According to PBEsol ΔSCF on r2SCAN+rVV10 geometries, a surface Mo atom (bonded to O and 10 Mo, and to S of the adsorbate; 1.1 Å below the adsorbate-free surface's top heavy atom) beside reacted EtSH (split into C2H5S (on Mo) and H (on Mo)) on Mo(110)-(2×1)-O (θ = 1/2, 3-fold hollow sites) (adsorption density 0.89 nm⁻²) (remark: its lab check passed, but had no case like this; other products may be lower) has a binding energy of the Mo 3d5/2 photoemission line (zero at the Fermi level, calibrated using one measured line) of 228.05 eV and a Mo 3d5/2 chemical shift referenced to the substrate's own Mo 3d5/2 line of 0.16 eV.